[DFT-HSE06] monoclinic HfO2 [P21/c], Au on Hf's site, net spin 0 μB at charge -3 and 1 μB at charge -4 (remark: it has rearranged away from the named sites; one charge is never the lowest (negative U); such values missed their lab check): relaxation energy (charge -3, from the geometry of charge -4) = 1.94 eV, Huang Rhys factor (charge -3, from the geometry of charge -4) = 85, effective phonon energy (charge -3, along the -3/-4 configuration coordinate) = 20 meV, effective phonon energy (charge -4, along the -3/-4 configuration coordinate) = 18 meV
[DFT-HSE06] zinc-blende SiGe [F-43m], interstitial vanadium (V, which isn't a vacancy), an ordered alloy, net spin 4 μB at charge +1 and 3 μB at charge 0, in a metastable form at charge 0 (remark: a lower electronic state was found; one charge would lose its carrier to a band; such values missed their lab check): relaxation energy (charge +1, from the geometry of charge 0) = 0.03 eV, Huang Rhys factor (charge +1, from the geometry of charge 0) = 1.5, effective phonon energy (charge +1, along the +1/0 configuration coordinate) = 20 meV, relaxation energy (charge 0, from the geometry of charge +1) = 0.01 eV, Huang Rhys factor (charge 0, from the geometry of charge +1) = 0.90, effective phonon energy (charge 0, along the +1/0 configuration coordinate) = 16 meV
[DFT-r2SCAN] α-alumina, Ir_Al, M_tot = 2 μ_B at q = -2, M_tot = 1 μ_B at q = -3 (remark: one charge is never the lowest (negative U); the spin is unsure; such values missed their lab check): relaxation energy (charge -2, from the geometry of charge -3) = 2.44 eV
[DFT-r2SCAN] beta-silicon nitride, Vac_N–Si_N center, 3-fold Si-coordinated N site (mean distance 1.73 Å) and 3-fold Si-coordinated N site (mean distance 1.74 Å), total magnetic moment 0 μB for q = +2 and 1 μB for q = +1, metastable configuration for q = +1 (remark: such values missed their lab check): relaxation energy (charge +2, from the geometry of charge +1) = 0.92 eV, Huang Rhys factor (charge +2, from the geometry of charge +1) = 21, effective phonon energy (charge +2, along the +2/+1 configuration coordinate) = 37 meV, relaxation energy (charge +1, from the geometry of charge +2) = 0.93 eV, Huang Rhys factor (charge +1, from the geometry of charge +2) = 20, effective phonon energy (charge +1, along the +2/+1 configuration coordinate) = 38 meV
[DFT-r2SCAN] silicon (Si), H_i–C_i center, M_tot = 0 μ_B at q = +1, M_tot = 1 μ_B at q = 0 (remark: such values missed their lab check): relaxation energy (charge +1, from the geometry of charge 0) = 0.17 eV, Huang Rhys factor (charge +1, from the geometry of charge 0) = 8.2, effective phonon energy (charge +1, along the +1/0 configuration coordinate) = 20 meV, relaxation energy (charge 0, from the geometry of charge +1) = 0.08 eV, Huang Rhys factor (charge 0, from the geometry of charge +1) = 3.9, effective phonon energy (charge 0, along the +1/0 configuration coordinate) = 20 meV
[DFT-r2SCAN] α-quartz silica [P3_221, #154], O_i, M_tot = 0 μ_B at q = 0, M_tot = 1 μ_B at q = -1 (remark: a lower electronic state was found; from an extrapolated curve; such values missed their lab check): relaxation energy (charge -1, from the geometry of charge 0) = 5.66 eV, Huang Rhys factor (charge -1, from the geometry of charge 0) = 110
[DFT-HSE06] 4H-SiC [P63mc], interstitial Ta, net spin 1 μB at charge +2 and 0 μB at charge +1 (remark: such values missed their lab check): relaxation energy (charge +2, from the geometry of charge +1) = 0.32 eV, Huang Rhys factor (charge +2, from the geometry of charge +1) = 7.6, effective phonon energy (charge +2, along the +2/+1 configuration coordinate) = 34 meV, relaxation energy (charge +1, from the geometry of charge +2) = 0.32 eV, Huang Rhys factor (charge +1, from the geometry of charge +2) = 7.4, effective phonon energy (charge +1, along the +2/+1 configuration coordinate) = 35 meV
[DD-r2SCAN] gallium nitride (GaN), Vac_N–Sc_Ga center, M_tot = 1 μ_B at q = +2, M_tot = 0 μ_B at q = +1 (remark: such values missed their lab check): relaxation energy (charge +2, from the geometry of charge +1) = 0.80 eV, Huang Rhys factor (charge +2, from the geometry of charge +1) = 33, effective phonon energy (charge +2, along the +2/+1 configuration coordinate) = 21 meV, relaxation energy (charge +1, from the geometry of charge +2) = 0.91 eV, Huang Rhys factor (charge +1, from the geometry of charge +2) = 34, effective phonon energy (charge +1, along the +2/+1 configuration coordinate) = 24 meV
[DFT-HSE06] IGZO (InGaZnO4) [P2/m, #10], Se_O, with an ordered cation distribution, O site with local environment 1 Ga + 3 In, mean neighbour distance 2.15 Å, net spin moment 0 μB when the charge is +6 and 1 μB when it is +5, in a metastable geometry when it is +6 (remark: it has rearranged away from the named sites; the same atoms are lower as another defect; a lower electronic state was found; one charge is never the lowest (negative U); an unsure charge correction; from an extrapolated curve; such values missed their lab check): relaxation energy (charge +5, from the geometry of charge +6) = 2.29 eV